Simulation summary

At the LAK on r2SCAN geometries level, a Ga atom (bonded to 5 O; to 4 O without the defect; 3.28 Å from the defect) at an O vacancy holding one H (charge +1; as H on metal; the missing O was bonded to 3 Ga; nearest metals Ga at 1.7 Å, Ga at 2.7 Å, Zn at 3.2 Å, Ga at 3.3 Å and Zn at 3.5 Å) in a-InGaZnO (In:Ga:Zn = 1:2:1) (remark: such values missed their lab check; a learned potential made the glass) shows a C_Q (e²qQ/h) of ⁷¹Ga of 22.2 MHz.